## amorphous Si$_3$N$_4$ bearing 4.3 NH$_2$ and 4.3 NH nm⁻² compared with amorphous SiO$_2$ bearing 4.1 OH nm⁻², initial uptake of Hf(NO3)4 with no inhibitor, under 10 Pa of precursor
transition-state theory on optB88-vdW//r2SCAN+rVV10 (no better than guessing on published processes) results
remark: r2SCAN+rVV10 missed its lab check on sticking probabilities; first steps on ideal surfaces, not a film's selectivity; one patch of a glass that a learned potential made; the slab has a lower form; this approach missed its lab check on selectivity; uptake on Si3N4 may be too high
log10 of the uptake rate ratio of Si$_3$N$_4$ to SiO$_2$ at 250 °C: 1.9
log10 of the uptake rate ratio of Si$_3$N$_4$ to SiO$_2$ at 350 °C: 1.5